Calculated properties

[PBEsol] GaAgAu2 (P4/mmm, No. 123): product of resistivity and electron mean free path in the ab plane = 7.850 10⁻¹⁶ Ω m², out-of-plane (c-axis) ρλ product = 9.376 10⁻¹⁶ Ω m²
[PBEsol] Sr2Au (I4/mmm): product of resistivity and electron mean free path in the ab plane = 14.89 10⁻¹⁶ Ω m², out-of-plane (c-axis) ρλ product = 16.02 10⁻¹⁶ Ω m², ν (Hill average) = 0.278, aggregate compressional wave velocity VP = 2.667 km/s, polycrystalline shear wave velocity = 1.480 km/s, Debye temperature (elastic) = 151.2 K
[optB86b-vdW] metallic silver (Fm-3m, No. 225), +1.5% (111) biaxial strain: product of resistivity and electron mean free path in the ab plane = 8.616 10⁻¹⁶ Ω m², out-of-plane (c-axis) ρλ product = 8.405 10⁻¹⁶ Ω m², E(ε) − E(0) = 3.808 meV/atom, mean in-plane stress σ∥ (positive = tensile) = 2.477 GPa
[r2SCAN] Sn2AuRh (P-3m1, No. 164), constrained to the NiAuSn2 lattice: product of resistivity and electron mean free path in the ab plane = 7.953 10⁻¹⁶ Ω m², out-of-plane (c-axis) ρλ product = 17.33 10⁻¹⁶ Ω m²
[r2SCAN] GaPt2Ag (I4/mmm, No. 139), constrained to the MgPt2Ga lattice: product of resistivity and electron mean free path in the ab plane = 13.12 10⁻¹⁶ Ω m², out-of-plane (c-axis) ρλ product = 7.975 10⁻¹⁶ Ω m²
[r2SCAN] face-centered cubic platinum, uniaxial strain ∥ [001]: +3%, transverse dimensions constant: product of resistivity and electron mean free path in the ab plane = 3.700 10⁻¹⁶ Ω m², out-of-plane (c-axis) ρλ product = 3.756 10⁻¹⁶ Ω m², E(ε) − E(0) = 13.68 meV/atom, tension-positive uniaxial stress = 9.156 GPa
[PBEsol] AlLa2CaO (P4/mmm, No. 123): product of resistivity and electron mean free path in the ab plane = 20.38 10⁻¹⁶ Ω m², out-of-plane (c-axis) ρλ product = 30.49 10⁻¹⁶ Ω m², ν (Hill average) = 0.246, aggregate compressional wave velocity VP = 4.912 km/s, polycrystalline shear wave velocity = 2.853 km/s, Debye temperature (elastic) = 328.2 K
[PBEsol] SrPtZn2 (R-3m), on the lattice of SrPtAl2: product of resistivity and electron mean free path in the ab plane = 10.70 10⁻¹⁶ Ω m², out-of-plane (c-axis) ρλ product = 48.15 10⁻¹⁶ Ω m²
[AM05] elemental tantalum (Im-3m, No. 229), ε_[001] = +1%, uniaxial: product of resistivity and electron mean free path in the ab plane = 4.209 10⁻¹⁶ Ω m², out-of-plane (c-axis) ρλ product = 4.353 10⁻¹⁶ Ω m²
[r2SCAN] GaZr2C (R3m, No. 160): product of resistivity and electron mean free path in the ab plane = 14.17 10⁻¹⁶ Ω m², out-of-plane (c-axis) ρλ product = 73.22 10⁻¹⁶ Ω m²
[PBEsol] Hf4ZnGa (I422): product of resistivity and electron mean free path in the ab plane = 30.48 10⁻¹⁶ Ω m², out-of-plane (c-axis) ρλ product = 8.601 10⁻¹⁶ Ω m², ν (Hill average) = 0.299, aggregate compressional wave velocity VP = 3.975 km/s, polycrystalline shear wave velocity = 2.129 km/s, Debye temperature (elastic) = 265.8 K
[r2SCAN] tetragonal germanium monophosphide: product of resistivity and electron mean free path in the ab plane = 7.961 10⁻¹⁶ Ω m², out-of-plane (c-axis) ρλ product = 66.61 10⁻¹⁶ Ω m²
[r2SCAN] AgZrTi (I4mm, No. 107): product of resistivity and electron mean free path in the ab plane = 19.50 10⁻¹⁶ Ω m², out-of-plane (c-axis) ρλ product = 15.97 10⁻¹⁶ Ω m²
[PBEsol] ZnAu2Pd (I-4m2, No. 119), constrained to the NiAu2Zn lattice: product of resistivity and electron mean free path in the ab plane = 13.65 10⁻¹⁶ Ω m², out-of-plane (c-axis) ρλ product = 6.873 10⁻¹⁶ Ω m²
[r2SCAN] GaTi2N (R3m, No. 160): product of resistivity and electron mean free path in the ab plane = 12.94 10⁻¹⁶ Ω m², out-of-plane (c-axis) ρλ product = 20.72 10⁻¹⁶ Ω m², ΔE (vs. P63/mmc phase) = 30.13 meV/atom
[r2SCAN] ZrPdGe (P-6m2): product of resistivity and electron mean free path in the ab plane = 27.04 10⁻¹⁶ Ω m², out-of-plane (c-axis) ρλ product = 9.391 10⁻¹⁶ Ω m²
[r2SCAN] MgGe2 (R-3m, No. 166): product of resistivity and electron mean free path in the ab plane = 27.58 10⁻¹⁶ Ω m², out-of-plane (c-axis) ρλ product = 14.47 10⁻¹⁶ Ω m²
[r2SCAN] AgLi (R-3m, No. 166): product of resistivity and electron mean free path in the ab plane = 8.180 10⁻¹⁶ Ω m², out-of-plane (c-axis) ρλ product = 11.08 10⁻¹⁶ Ω m²
[PBEsol] Ga2Pd2YBa (P-3m1, No. 164): product of resistivity and electron mean free path in the ab plane = 11.73 10⁻¹⁶ Ω m², out-of-plane (c-axis) ρλ product = 25.26 10⁻¹⁶ Ω m², ν (Hill average) = 0.379, aggregate compressional wave velocity VP = 3.497 km/s, polycrystalline shear wave velocity = 1.545 km/s, Debye temperature (elastic) = 183.6 K
[WC] PtBaP (P-6m2, No. 187): product of resistivity and electron mean free path in the ab plane = 11.51 10⁻¹⁶ Ω m², out-of-plane (c-axis) ρλ product = 83.98 10⁻¹⁶ Ω m²
[LDA] fcc Ir (Fm-3m), +1.6% biaxial strain in the (111) plane: product of resistivity and electron mean free path in the ab plane = 3.687 10⁻¹⁶ Ω m², out-of-plane (c-axis) ρλ product = 3.877 10⁻¹⁶ Ω m², E(ε) − E(0) = 18.24 meV/atom, mean in-plane stress σ∥ (positive = tensile) = 12.27 GPa
[PBEsol] MgBa5 (P4/mmm, No. 123): product of resistivity and electron mean free path in the ab plane = 20.49 10⁻¹⁶ Ω m², out-of-plane (c-axis) ρλ product = 41.27 10⁻¹⁶ Ω m², ν (Hill average) = 0.225, aggregate compressional wave velocity VP = 2.188 km/s, polycrystalline shear wave velocity = 1.303 km/s, Debye temperature (elastic) = 115.0 K
[PBEsol] CuMoHf2 (P4/mmm, No. 123), constrained to the Hf2MoPt lattice: product of resistivity and electron mean free path in the ab plane = 8.610 10⁻¹⁶ Ω m², out-of-plane (c-axis) ρλ product = 10.08 10⁻¹⁶ Ω m²
[PBEsol] MoCuNi2 (I4/mmm): product of resistivity and electron mean free path in the ab plane = 8.666 10⁻¹⁶ Ω m², out-of-plane (c-axis) ρλ product = 11.14 10⁻¹⁶ Ω m², ν (Hill average) = 0.363, aggregate compressional wave velocity VP = 5.856 km/s, polycrystalline shear wave velocity = 2.717 km/s, Debye temperature (elastic) = 400.8 K
[r2SCAN] Ru2Ir (I4/mmm, No. 139), constrained to the IrPt2 lattice: product of resistivity and electron mean free path in the ab plane = 4.436 10⁻¹⁶ Ω m², out-of-plane (c-axis) ρλ product = 5.894 10⁻¹⁶ Ω m²
[PBEsol] Ti2In (P63/mmc): product of resistivity and electron mean free path in the ab plane = 16.81 10⁻¹⁶ Ω m², out-of-plane (c-axis) ρλ product = 5.927 10⁻¹⁶ Ω m², ν (Hill average) = 0.300, aggregate compressional wave velocity VP = 5.365 km/s, polycrystalline shear wave velocity = 2.868 km/s, Debye temperature (elastic) = 364.6 K
[r2SCAN] Lu2N (P-3m1), on the lattice of Y2N: product of resistivity and electron mean free path in the ab plane = 14.18 10⁻¹⁶ Ω m², out-of-plane (c-axis) ρλ product = 17.25 10⁻¹⁶ Ω m²
[PBEsol] RhTiSi (P63/mmc, No. 194): product of resistivity and electron mean free path in the ab plane = 14.38 10⁻¹⁶ Ω m², out-of-plane (c-axis) ρλ product = 4.154 10⁻¹⁶ Ω m², ν (Hill average) = 0.357, aggregate compressional wave velocity VP = 6.348 km/s, polycrystalline shear wave velocity = 2.992 km/s, Debye temperature (elastic) = 418.7 K
[WC] aluminium (Fm-3m, No. 225), ε_[111] = -3.6%, uniaxial: product of resistivity and electron mean free path in the ab plane = 4.883 10⁻¹⁶ Ω m², out-of-plane (c-axis) ρλ product = 5.336 10⁻¹⁶ Ω m²
[r2SCAN] cubic rhenium(VI) oxide (Pm-3m, No. 221), ε_[111] = +1.5%, uniaxial: product of resistivity and electron mean free path in the ab plane = 13.16 10⁻¹⁶ Ω m², out-of-plane (c-axis) ρλ product = 12.78 10⁻¹⁶ Ω m², E(ε) − E(0) = 1.898 meV/atom, tension-positive uniaxial stress = 3.109 GPa
[PBEsol] Ru2LaAsP (I4mm, No. 107): product of resistivity and electron mean free path in the ab plane = 21.24 10⁻¹⁶ Ω m², out-of-plane (c-axis) ρλ product = 8.956 10⁻¹⁶ Ω m², ν (Hill average) = 0.254, aggregate compressional wave velocity VP = 4.943 km/s, polycrystalline shear wave velocity = 2.837 km/s, Debye temperature (elastic) = 360.4 K
[PBEsol] ZrTaC (P3m1, No. 156): product of resistivity and electron mean free path in the ab plane = 8.284 10⁻¹⁶ Ω m², out-of-plane (c-axis) ρλ product = 9.850 10⁻¹⁶ Ω m²